DFT results

Crystal; Space group; System; Functional; Remark; Direction-averaged residual resistivity per atomic percent in the dilute limit [μΩ cm per at.%]
Pd₂Al₃; P-3m1, #164; (Nᵢ–V_Al) defect complex, vacant Al 1a site; PBEsol + defect scattering theory; "not checked against measurements; only metastable, as the same atoms are lower as a pair"; 38.6